Simulation summary

1. monoclinic In2 N1 O2 P1 Zn2 (Pm, No. 6): SCAN+rVV10 (remark: doubtful: it includes the strain energy of another functional's geometry) mixing enthalpy with respect to Pmc21 ZnInNO and Pmc21 ZnInPO 68.06 meV/atom